{"compound": "TiN(111) slab capped by a complete O plane in place of the next N plane, with one O–H bond per three capping O atoms", "system": "reacted butanal (turned into C4H9O2 (with OH from the slab, on Ti)), coverage 1.08 per nm²", "method": "r2SCAN on r2SCAN+rVV10 geometries", "remark": "an idealized termination; other products may be lower", "work function (WF) of the surface with the adsorbed species [eV]": 3.83}
{"compound": "AlN with an amorphous structure", "system": "one Ar atom", "method": "PBE0-D3(BJ) on r2SCAN+rVV10 geometries", "remark": "not checked against measurements; a learned potential made the glass; in some cells counted from a lower form of the glass", "median lowest-site insertion energy E_ins (5 cells, free-gas reference, negative = bound) [eV]": 2.54}